Calculated properties

formula, method, valence band offset (film relative to the substrate) [eV], conduction band offset (film relative to the substrate) [eV]
spinel MgSc₂S₄ (110) on top of orthorhombic perovskite YScO₃ (100), r2SCAN+rVV10 with HSE06 band edges, 1.71, -1.98
Pmc21 AlGaN2(100) [wurtzite (11-20)] on Pbca HfO2(010), r2SCAN+rVV10 with HSE06 band edges, 1.24, -0.378
cubic SrCl₂ (111) on top of cubic BaSnO₃ (100), r2SCAN+rVV10 with HSE06 band edges, -0.918, 3.14
orthorhombic AlO₂H (100) on top of cubic Si (100), r2SCAN+rVV10 with HSE06 band edges, -4.02, 2.72
Pmn21 Cu2HgSiS4(110) on P63mc ZnO(10-10), r2SCAN+rVV10 with HSE06 band edges, 1.36, 0.481
monoclinic Lu₂WO₆ (101) on top of tetragonal KAlF₄ (001), r2SCAN+rVV10 with HSE06 band edges, 0.0226, -4.93
Pa-3 RuS2(100) on I-4 Cu2ZnSnS4(100), r2SCAN+rVV10 with HSE06 band edges, -0.564, -0.145
cubic RuSe₂ (100) on top of tetragonal MgSiAs₂ (001), r2SCAN+rVV10 with HSE06 band edges, -0.130, -0.660
rhombohedral RbLuO₂ (0001) on top of cubic GaAs (100), r2SCAN+rVV10 with HSE06 band edges, 0.334, 4.20
cubic PbS (100) on top of hexagonal AlN (10-10), r2SCAN+rVV10 with HSE06 band edges, 1.99, -3.21
hexagonal CdSe (10-10) on top of cubic BaSnO₃ (100), r2SCAN+rVV10 with HSE06 band edges, 2.20, 1.07
F-43m ZnSe(110) on Fm-3m SrF2(110), r2SCAN+rVV10 with HSE06 band edges, 4.31, -2.42
C2/m Ga2O3(100) on Fd-3m ZnGa2O4(100), r2SCAN+rVV10 with HSE06 band edges, 2.01, 1.76
cubic CdSe (110) on top of cubic AlAs (100), r2SCAN+rVV10 with HSE06 band edges, -0.364, -0.953
P-3m1 SnSe2(0001) on Pa-3 MgTe2(110), r2SCAN+rVV10 with HSE06 band edges, -0.579, -1.05
orthorhombic Sr₂Ge (100) on top of loellingite FeAs₂ (010), r2SCAN+rVV10 with HSE06 band edges, 0.449, -0.0916